DFT results

* gaseous Pt(OOH)F5: ωB97X-D3(BJ) (remark: a species has a lower, rearranged form) magnitude of the dipole moment 8.05 D
* gaseous AlH(CH3)(NH2): ωB97X-D3(BJ) magnitude of the dipole moment 1.06 D
* gaseous Zr(C12H28N2Si2)2 (C12H28N2Si2 has SMILES C[Si](C)(C)[N-]C1CCCCC1[N-][Si](C)(C)C), from the crystal with space group P31, 3 formula units per primitive cell: rev-vdW-DF2 dipole moment magnitude 0.00 D, average length of the Zr–N bonds 2.076 Å
* gaseous Pt(NH2NH)(CH3)2Cp: ωB97X-D3(BJ) magnitude of the dipole moment 2.71 D
* gaseous MoH(SH)Cl4: ωB97X-D3(BJ) (remark: a species has a lower, rearranged form) magnitude of the dipole moment 3.30 D
* gaseous RuH(PhEt)Br, PhEt: ethylbenzene: ωB97X-D3(BJ) magnitude of the dipole moment 6.29 D